[rev-vdW-DF2] bare Cu(111), ordered monolayer of the thiol C6H6S (R-SH → RS* + ½ H2, R = phenyl), 4.55 molecules per nm², 2 per cell (remark: without the metal adatoms that real thiolates bind): mean number of bonds to the surface = 3 per molecule, mean bond length from the molecule's S to the surface's Cu = 2.40 Å
[rev-vdW-DF2] (0001)-oriented alpha-quartz SiO2 substrate with 9.7 geminal surface hydroxyls per nm², ordered monolayer of the silanetriol C2H8O3Si (O-H* + R-Si(OH)3 → O-Si(OH)2R* + H2O, R = ethyl), 3.25 molecules per nm², 2 per cell (remark: the silanes aren't cross-linked): mean number of bonds to the surface = 1 per molecule, mean bond length from the molecule's Si to the surface's O = 1.66 Å
[rev-vdW-DF2] bare Mo(110), ordered monolayer of the carboxylic acid C3H6O2 (R-COOH → RCOO* + ½ H2, R = ethyl), 4.77 molecules per nm², 1 per cell (remark: a carboxylate has bent over, and binds through its carbon too): mean number of bonds to the surface = 6 per molecule, mean bond length from the molecule's O to the surface's Mo = 2.17 Å, mean bond length from the molecule's C to the surface's Mo = 2.46 Å
[rev-vdW-DF2] H-terminated Si(111) (one H per surface Si atom), ordered monolayer of the alkene C4H8 (Si-H* + R-CH=CH2 → Si-CH2CH2R*, R = ethyl), 5.21 molecules per nm², 2 per cell: mean number of bonds to the surface = 1 per molecule, mean bond length from the molecule's C to the surface's Si = 1.92 Å
[rev-vdW-DF2] W(110) (clean surface), ordered monolayer of the thiol C2H6S (R-SH → RS* + ½ H2, R = ethyl), 4.72 molecules per nm², 1 per cell: mean number of bonds to the surface = 3 per molecule, mean bond length from the molecule's S to the surface's W = 2.49 Å
[rev-vdW-DF2] bare monoclinic HfO2(-111), ordered monolayer of the thiol C2H6S (R-SH → RS* + H*, R = ethyl, H* on a surface anion), 2.29 molecules per nm², 1 per cell: mean number of bonds to the surface = 2 per molecule, mean bond length from the molecule's S to the surface's Hf = 2.73 Å
[rev-vdW-DF2] bare TiN(100), ordered monolayer of the phosphonic acid C6H7O3P (R-PO(OH)2 → RPO3* + H2, R = phenyl), 4.48 molecules per nm², 2 per cell: mean number of bonds to the surface = 3 per molecule, mean bond length from the molecule's O to the surface's Ti = 1.98 Å
[rev-vdW-DF2] bare Co(0001), ordered monolayer of the phosphonic acid C2H7O3P (R-PO(OH)2 → RPO3H* + ½ H2, R = ethyl), 4.76 molecules per nm², 1 per cell: mean number of bonds to the surface = 3 per molecule, mean bond length from the molecule's O to the surface's Co = 2.14 Å